First-principles data

Cu2AlBS4 [I-4], +1.6% biaxial strain in the (001) plane, other dimensions held by r²SCAN (remark: without LO-TO splitting) → top zone-centre optical mode 579 cm-1
tetragonal SrMnCoP$_{2}$ [I-4m2, tetragonal] by GGA-PBEsol (remark: without LO-TO splitting) → top zone-centre optical mode 434 cm-1
isoferroplatinum (FePt$_{3}$), (001) biaxial strain, ε = +0.8% by HSE (remark: not the ground state; without LO-TO splitting) → top zone-centre optical mode 188 cm-1
KRbCa2AsSb [P4mm] by r2SCAN+D4 (remark: without LO-TO splitting) → top zone-centre optical mode 215 cm-1